Calculated properties

WCoPt2 (space group Cmcm, orthorhombic) by LDA (remark: doubtful: it includes the strain energy of another functional's geometry) -> formation energy -0.17 eV per atom
Cd2HgTe3 (space group Cmc2_1, orthorhombic) by PET-OMAD-S (machine-learned potential) -> energy of mixing from HgTe and CdTe in the P63mc structure 2.916 meV/atom
Hf3GeO8 (space group P2/m, monoclinic) by LDA -> calculated widest gap near the Fermi level 2.318 eV, calculated gap between filled and empty levels 2.318 eV
CeNi2As2 (space group P4/nmm), (100) surface, 4.2 Å film by PBEsol -> surface energy 1.08 J/m²
rhombohedral lanthanum gallate, Eu incorporated on the La sublattice, 25% Eu doping by optB88-vdW+U -> net spin moment of the cell 6 μB, largest spin moment on one atom 5.940 μB
CaTaIr (space group P4/nmm), (101) surface, 15.0 Å film by optPBE-vdW (remark: doubtful: it includes the strain energy of another functional's geometry) -> surface energy 1.60 J/m²
CdSb2 (space group P-3m1, trigonal), Pb incorporated on the Sb sublattice, 1 out of 18 by r2SCAN -> substitution energy -0.10 eV
Fe2CoSn3 (space group Cmmm, orthorhombic) by PBEsol+DMFT -> largest lasting moment of a d shell in the paramagnet 1.255 μB, largest instantaneous moment of a d shell 2.033 μB, mass enhancement of the quasiparticles 2.976